First-principles data

Task: estimate the DFT (r2SCAN) result for an O atom (bonded to 2 In and 1 Ga at 1.84 to 2.14 Å) in a-InGaZnO (In:Ga:Zn = 4:2:3) (quenched, defect-free, sample ID 2) (remark: such values missed their lab check; a learned potential made the glass; the sign means little, as η is near 1).
Answer: C_Q(¹⁷O) -3.36 MHz and quadrupolar asymmetry parameter ηQ 0.90

Task: estimate the ωB97M-V//ωB97X-D3(BJ) result for the reaction Ni(CO)3⁺(g) → Ni(CO)2(g) + CO⁺(g) (remark: not checked against measurements; unsure, as CCSD(T) disagrees; the double hybrid and the other functionals disagree).
Answer: E_diss at 0 K 7.93 eV

Task: estimate the PBEsol on r2SCAN+rVV10 geometries result for La in place of Hf paired with a vacancy of O at the head-to-tail 90° domain wall on (011) in polar orthorhombic (Pca21) Hf0.5Zr0.5O2 (a twin that exchanges b and c, by the operation (a,c,b), cations ordered in planes that alternate along a, charge +1, defect at (0, 0, 0) and (0.25, -0.25, -0.25) of the non-polar parent's cell, 3-fold O site, one defect per 75 Å² of wall) (remark: not checked against measurements; the periodic cell distorts the wall's potential step; the wall slides freely from some places; uncorrected for its images' field, which can attract the wall).
Answer: trapping energy of the defect at the domain wall, positive if attractive 0.584 eV

Task: estimate the r2SCAN+rVV10//rev-vdW-DF2 result for atomic Si adsorbed on Si-terminated CoSi2(111) precovered with 16.1 Si per nm² (1.49 nm² cell) (remark: the same calculation in rev-vdW-DF2 missed its lab check on clean surfaces).
Answer: reaction energy of formation from gaseous SiH4 and gaseous H2 0.20 eV

Task: estimate the r2SCAN+rVV10 result for SiMe2Cl2 adsorbed on amorphous Al2O3 with 7.2 OH per nm² (coverage 0.90 per nm², intact) (remark: not checked against measurements; one small patch, and a learned potential made the glass; the surface is metastable, as it has a lower form; at best metastable, as a reacted form is lower in r2SCAN+rVV10).
Answer: adsorption energy (negative if bound) -0.70 eV

Q: What does HSE06 on r2SCAN geometries give for an O atom (bonded to 2 In, 1 Ga and 1 Zn; to 1 In, 1 Ga and 1 Zn without the defect; 3.55 Å from the defect) at an O vacancy holding one H (charge +1; as H on metal; the missing O was bonded to 2 In and 2 Zn; nearest metals In at 1.9 Å, In at 2.4 Å, Zn at 2.8 Å, Zn at 2.8 Å and Zn at 3.0 Å) in amorphous InGaZnO4 quenched at 270 K/ps (remark: such values missed their lab check; a learned potential made the glass)?
A: The C_Q(¹⁷O) is 2.11 MHz.

Task: estimate the transition-state theory on r2SCAN+rVV10 result for the reaction Ta(NMe2)5 → C10H29N5Ta* + H* (by C-H scission; Ta(NMe2)5 = pentakis(dimethylamido)tantalum) at a full inhibitor layer of bis(dimethylamino)dimethylsilane (bound by SiMe2(NMe2)2 → SiC6H17N2* + ½ H2; 1.9 per nm²) on pristine Ru(0001) (supercell area 1.57 nm², p_gas = 10 Pa) (remark: not checked against measurements; a product has no bond to the surface, and might desorb; an unconfirmed saddle; assumes that the H is carried off; the inhibitors move aside, over an unknown barrier; with estimated vibrations).
Answer: log₁₀ of the net reaction rate per surface site (s⁻¹) at 150 °C, side reactions ignored -17.4, log₁₀ of the net reaction rate per surface site (s⁻¹) at 250 °C, side reactions ignored -15.3 and log₁₀ of the net reaction rate per surface site (s⁻¹) at 350 °C, side reactions ignored -13.8

Task: estimate the DD-PBE0 on r2SCAN geometries result for an extra In atom in amorphous SiO2 with one OH group to six Si (charge +1, Fermi level at mid-gap, mean over cells' lowest sites) (remark: not checked against measurements; the glass is a bond-switching model).
Answer: formation energy with μ_In set to the energy of an isolated In atom -2.71 eV

Task: estimate the PBEsol (partly with r2SCAN force constants) + T-matrix and Boltzmann transport result for the P vacancy in zinc-blende gallium monophosphide (+3 charge state, 1 × 10²⁰ defects per cm³, at 300 K within the relaxation time approximation, excluding scattering by free carriers) (remark: the same calculation in r2SCAN missed its lab check on dopants that give free carriers; the defect's scattering is probably a little low; a lower structure may have been missed; this charge state may not be the stable one).
Answer: frequency below which phonons carry 50% of the heat 1.2 THz and phonon mean free path at 50% cumulative thermal conductivity 400 nm

Task: estimate the ωB97M-V//ωB97X-D3(BJ) result for gaseous Si(OMe)3(OEt) (name: ethoxytrimethoxysilane).
Answer: energy of the optimised cation relative to the vertically ionised molecule -0.77 eV

Q: What does r2SCAN on r2SCAN+rVV10 geometries give for a surface O atom (bonded to 3 Hf, and to In of the adsorbate; 2.5 Å below the adsorbate-free surface's top heavy atom) beside intact adsorbed InMe3 on amorphous HfO2 surface with OH at an areal density of 6.7 nm⁻² (coverage = 0.84/nm2) (remark: one small patch, and a learned potential made the glass)?
A: The ground-state QTAIM charge of O is -1.36 e and the q_Bader(O) with the core hole (hole charge included) is -0.84 e.

Task: estimate the r2SCAN+rVV10 result for the reaction BuSH → SBu* + H* (by S-H scission, opening one of the surface's Si-O bonds; BuSH = butanethiol) on α-cristobalite SiO2(101) with 4.9 single silanols per nm² (1.63 nm² cell).
Answer: H-O distance of the bond formed in the reaction, in the product geometry 0.97 Å and S-Si distance of the bond formed in the reaction, in the product geometry 2.17 Å

Task: estimate the r2SCAN ΔSCF on r2SCAN+rVV10 geometries result for an F atom (in F5Mo; bonded to Mo, and to Al of the surface; F-Mo 2.06 Å, F-surface Al 1.84 Å) of reacted MoF6 (split into F5Mo (on Al and Ru) and F (on Al and Ru)) on bare RuAl(110) (coverage 1.00 per nm²) (remark: not checked against measurements; other products may be lower).
Answer: ΔEB(F 1s) relative to Mo-bonded F in MoF6 gas with the surface's pre-adsorption work function added -3.34 eV, initial-state contribution to the F 1s core-level shift relative to F bonded to Mo in gas-phase MoF6, with the work function of the adsorbate-free surface added -1.05 eV and F 1s final-state shift (screening part only) vs. Mo-bonded F in MoF6(g), after adding the adsorbate-free surface work function -2.29 eV

Task: estimate the PBE0-D3(BJ)//ωB97X-D3(BJ) result for the gas-phase dissociative electron attachment e⁻ + SiH3(nBu) → SiH2(nBu) + H⁻ (remark: not checked against measurements).
Answer: thermodynamic threshold energy at 0 K 3.15 eV

Task: estimate the RPBE//rev-vdW-DF2 result for the reaction AlHCl* → AlH* + Cl* on Mo(110) (remark: further bonds break past the saddle).
Answer: activation energy (Ea) relative to the adsorbed reactant state 0.67 eV

Task: estimate the HSE06 on r2SCAN geometries result for a Ga atom (bonded to 4 O; 4.00 Å from the defect) at an O vacancy (charge 0; the missing O was bonded to 3 Ga; nearest metals Ga at 1.4 Å, Ga at 1.6 Å, Ga at 2.3 Å, Ga at 3.4 Å and Zn at 3.4 Å) in a-GaZnO (Ga:Zn = 2:1) (remark: such values missed their lab check; a learned potential made the glass).
Answer: ⁷¹Ga QCC (C_Q) -9.7 MHz

Q: What does r2SCAN-D4/SMD//B3LYP-D4 with no outer waters give for ligand substitution in aqueous medium ([Hf(OH)4(H2O)2] + C6H8O7 ⇄ [Hf(C6H5O7)(OH)(H2O)3] + 2 H2O) (ligand, in any protonation state: citrate) (remark: not checked against measurements, and ωB97M-V/SMD's mean absolute error on binding constants is 8.1 log units)?
A: The log Keq at 25 °C is 13.1.

Task: estimate the scalar-relativistic LDA result for a single gas-phase pair of neutral La and Tl atoms (lowest electronic state found, relative to the separated-atom limit) (remark: not checked against measurements).
Answer: V(r = 0.4 Å) 9476.9 eV, V(r = 0.45 Å) 6654.2 eV, V(r = 0.5 Å) 4825.0 eV, V(r = 0.6 Å) 2656.2 eV, V(r = 0.7 Å) 1533.3 eV and V(r = 0.8 Å) 930.8 eV

Task: estimate the r2SCAN+rVV10 result for the reaction [C4H9S]* + AlMe2(OiPr) → Me* + [C4H9S]AlMe(OiPr) (AlMe2(OiPr) = isopropoxodimethylaluminium) at a full inhibitor layer of butanethiol (bound by BuSH → C4H9S* + ½ H2; 6.1 per nm²), less one molecule per cell, on bare Cu(111) (1.48 nm² cell) (remark: an unconfirmed saddle).
Answer: d(Al–S) of the reacting pair at the TS 2.25 Å, d(Al–C) of the reacting pair at the TS 2.74 Å and d(C–Cu) of the reacting pair at the TS 2.12 Å

Q: What does collision-limit rate theory on PW6B95-D3(BJ)//ωB97X-D3(BJ) give for the ligand-exchange pathway from ScBr3 + AlH(CH3)2 to ScHBr2 + Al(CH3)2Br in the gas phase (remark: not checked against measurements; no saddle was found, and the real rate may be far lower; the pair may be trapped as a complex)?
A: The log10 of an upper limit on the rate constant (cm³ molecule⁻¹ s⁻¹) at 100 °C in the high-pressure limit is -16.1, the log10 of an upper limit on the rate constant (cm³ molecule⁻¹ s⁻¹) at 200 °C in the high-pressure limit is -14.5, the log10 of an upper limit on the rate constant (cm³ molecule⁻¹ s⁻¹) at 300 °C in the high-pressure limit is -13.4 and the log10 of an upper limit on the rate constant (cm³ molecule⁻¹ s⁻¹) at 400 °C in the high-pressure limit is -12.6.

Q: What does r2SCAN+rVV10 give for the etch step (*Ge)(*GeH)(*Si)SiH + HF(g) → (*Ge)(*GeH)(*Si)SiF + H2(g) (HF replacing H) on 2×1-reconstructed Si0.5Ge0.5(100) surface, one H per dimer atom (four-coordinate silicon site, initial bond distances 1.49 Å to hydrogen, 2.36 Å to silicon, 2.40 and 2.45 Å to germanium, 1.22 nm² cell) (remark: not checked against measurements; one random arrangement of the alloy)?
A: The adsorption energy E_ads prior to reaction, with negative values for exothermic adsorption is -0.24 eV, the reaction energy ΔE = E(separated products) − E(separated reactants) is -1.04 eV, the E(adsorbed products) − E(separated reactants) is -1.08 eV and the desorption energy of the product molecule is 0.04 eV.

Task: estimate the r2SCAN+rVV10 result for Ir adatom on freestanding h-BN monolayer with one B vacancy and 3 O substituents on its rim (transition-state structure for through-plane migration across the sheet).
Answer: sheet deformation energy 4.03 eV

Task: estimate the r2SCAN+rVV10 result for the reaction O-H* + MoOF4 → O-MoOF3* + HF on β-Si3N4(0001) with 6.0 OH and 6.0 NH per nm² (1.50 nm² cell) (remark: this method missed its lab check on barriers; from a constrained structure, not a true saddle; the slab has a lower form).
Answer: energy of the transition state with respect to the separated reactants -0.02 eV

Task: estimate the transition-state theory with Eckart tunneling on ωB97M-V//ωB97X-D3(BJ) result for the ligand-exchange pathway from HfI4 + Si2H6 to HfHI3 + SiH3SiH2I in the gas phase (remark: not checked against measurements).
Answer: log10 of the fraction of collisions leading to reaction at 100 °C (high-pressure limit) -18.7, log10 of the fraction of collisions leading to reaction at 200 °C (high-pressure limit) -15.8, log10 of the fraction of collisions leading to reaction at 300 °C (high-pressure limit) -13.9 and log10 of the fraction of collisions leading to reaction at 400 °C (high-pressure limit) -12.6

Task: estimate the ωB97M-V//PBE0-D3(BJ) result for the gas-phase reaction SnH3(NH2) → SnH2(NH2) + H.
Answer: ΔH_diss(298 K) of the bond 303.8 kJ mol⁻¹, ΔG_rxn at 298 K and 1 bar 271 kJ mol⁻¹, ΔG_rxn at 500 K and 1 bar 247 kJ mol⁻¹ and ΔG_rxn at 700 K and 1 bar 223 kJ mol⁻¹

Q: What does PBE0-D3(BJ)/SMD//B3LYP-D4 give for acidic In–As hydrolysis (cluster: InCl2(H2O)-AsH2, model for: InAs, etchant: aq. H3O⁺) (1 M etchant, +3 explicit H2O, hydrolytic cleavage) (remark: this method missed its lab check; the vibrations don't confirm a saddle; includes the metal's uptake of water; the metal may hold too few waters)?
A: The Gibbs energy of the In–As cleavage transition state (TS2) at 25 °C measured from the reactants at infinite separation is 53.4 kJ mol⁻¹.

Q: What does dielectric-dependent range-separated hybrid r2SCAN give for OH-for-N substitution in a suspended h-BN monolayer?
A: The q at EF = E_VBM + Eg/2 is 0.00 e, the highest thermodynamically stable charge state is 2 e and the lowest stable charge state is 0.00 e.

Task: estimate the r2SCAN+rVV10 result for tin-doped tetragonal-phase Hf0.5Zr0.5O2 (P42/nmc), doping level 6.25% of cation sites (epitaxial constraint: polar phase (111), biaxial strain 0%, orientation of lowest energy for this phase, 1 SQS, Hf15Zr15Sn2O64) (remark: this method missed its lab check).
Answer: average clamped static dielectric constant 68.6, clamped static out-of-plane κ for a fourfold axis about 55° to the film normal 78.6, smallest principal static relative permittivity, strain-clamped 17.5, middle principal static relative permittivity at fixed strain 79.0 and ε_max^S (static, largest principal value) 109.2

Q: What does hybrid DFT (HSE06) give for wurtzite GaN with Lu on 16.7% of the cation sites (stress-free, one quasi-random Ga40Lu8N48 cell) (remark: not checked against measurements)?
A: The ε⊥(0) relative to c at fixed strain is 9.78 and the static relative permittivity εr along c at constant strain is 11.47.

Task: estimate the hybrid DFT (HSE06) result for an O vacancy near the interface of amorphous HfO2 on amorphous InGaZnO4 (4.1 Å into the amorphous InGaZnO4 from interface 2, at a site bonded to 1 Ga + 3 In) (remark: one site in one model; the defect moves or rebonds away from this site).
Answer: total spin magnetic moment (q = +2) 0.00 Bohr magnetons and shortest interatomic distance across the vacant site, Ga-In, for charge state q = +2 3.10 Å

Task: estimate the DFT (r2SCAN) result for complex of one Al atom on an Zr site and one Zr vacancy in cubic zirconium trialuminide in Pm-3m (remark: this method missed its lab check on diffusion in compounds).
Answer: effective E_f of the defect in stoichiometric material at 300 °C 2.40 eV

Task: estimate the B3LYP-D4/C-PCM with no outer waters result for the [Sn(C2H6O7P2)(OH)2(H2O)2] species in an aqueous medium (octahedral, singlet, ligand bound by 2 phosphoryl O, protonated at alcohol O and phosphoryl O ×2; ligand, in any protonation state: 1-hydroxyethane-1,1-diphosphonate).
Answer: shortest bond length from Sn to the ligand's phosphoryl O 2.083 Å, longest bond length from Sn to the ligand's phosphoryl O 2.094 Å, shortest Sn–O(hydroxo) bond distance 1.990 Å, longest Sn–OH bond 2.032 Å, d_min(Sn–OH2) 2.179 Å and longest Sn–water bond distance 2.195 Å